At the PET-OMAD-S (machine-learned potential) level, ordered LiTa₀.₅Nb₀.₅O₃ (R3) (+1% uniaxial strain along [0001]) shows a strain energy E_s of 0.668 meV atom⁻¹ and a uniaxial normal stress (compression negative) of 2.036 GPa.
According to PBEsol, AsGa₆Sb₅ (Cm) (+1% biaxial strain in the (001) plane, other dimensions held) has a strain energy E_s of 1.938 meV atom⁻¹ and a ⟨σ_∥⟩ (tension positive) of 1.241 GPa.
At the PBEsol level, hcp metallic silver (+3% biaxial strain in the (0001) plane) (remark: doubtful) shows a strain energy E_s of 16.91 meV atom⁻¹.
According to PET-MAD-S 1.6 (machine-learned potential), gallium aluminum oxide (GaAlO₃) (Cm) (+0.8% biaxial strain in the (001) plane) has a strain energy E_s of 1.575 meV atom⁻¹ and a ⟨σ_∥⟩ (tension positive) of 3.088 GPa.
At the MACE-MPA-0 (machine-learned potential) level, ClHLi₂ (R3̄m) (+3% uniaxial strain along [1-100], other dimensions held) shows a strain energy E_s of 2.532 meV atom⁻¹ and a uniaxial normal stress (compression negative) of 1.944 GPa.
At the SevenNet-l3i5 (machine-learned potential) level, A-type yttrium(III) oxide (P3̄m1) (+1.5% shear strain between [11-20] and [0001]) shows a strain energy E_s of 0.703 meV atom⁻¹ and a tangential stress of 1.079 GPa.
According to PET-OMat-S+D3(BJ) (machine-learned potential), ordered BaZr₀.₅Ti₀.₅O₃ (P4/mmm) (+3% uniaxial strain along [110], other dimensions held) has a strain energy E_s of 10.84 meV atom⁻¹ and a uniaxial normal stress (compression negative) of 8.059 GPa.
According to MACE-MPA-0 (machine-learned potential), yttrium scandium indium nitride (YSc₆InN₈) (Pmm2) (+0.75% biaxial strain in the (001) plane) has a strain energy E_s of 1.798 meV atom⁻¹ and a ⟨σ_∥⟩ (tension positive) of 3.151 GPa.
According to MEAM (force field), intermetallic MnFe₂Co₂ (Fmmm) (-1% biaxial strain in the (001) plane) has a strain energy E_s of 2.567 meV atom⁻¹ and a ⟨σ_∥⟩ (tension positive) of -3.627 GPa.
According to PBE, YSc6N7 (C2/m) (-1% biaxial strain in the (010) plane) has a strain energy E_s of 3.317 meV atom⁻¹ and a ⟨σ_∥⟩ (tension positive) of -4.483 GPa.
At the rVV10 level, ordered W₀.₂₅Mo₀.₇₅O₃ (Pm) (-1% uniaxial strain along [100]) shows a strain energy E_s of 0.659 meV atom⁻¹ and a uniaxial normal stress (compression negative) of -1.680 GPa.
According to PET-OMAD-S (machine-learned potential), intermetallic Nb₃Rh (Pm3̄n) (+1.5% uniaxial strain along [110]) has a strain energy E_s of 2.016 meV atom⁻¹ and a uniaxial normal stress (compression negative) of 2.579 GPa.
According to PBE, C₃GeSi₄ (P4̄3m) (+1% uniaxial strain along [111]) has a strain energy E_s of 1.178 meV atom⁻¹ and a uniaxial normal stress (compression negative) of 3.022 GPa.
At the PET-OMat-S+D3(BJ) (machine-learned potential) level, SSeSn (C2/m) (+2% uniaxial strain along [010], other dimensions held) shows a strain energy E_s of 3.394 meV atom⁻¹ and a uniaxial normal stress (compression negative) of 2.132 GPa.
At the PBEsol level, gallium mononitride (-2.4% uniaxial strain along [1-100]) shows a strain energy E_s of 6.090 meV atom⁻¹ and a uniaxial normal stress (compression negative) of -6.965 GPa.
According to MACE-MPA-0 (machine-learned potential), ordered Hg₀.₈Zn₀.₂Se (R3m) (-2% uniaxial strain along [0001]) has a strain energy E_s of 2.196 meV atom⁻¹ and a uniaxial normal stress (compression negative) of -1.166 GPa.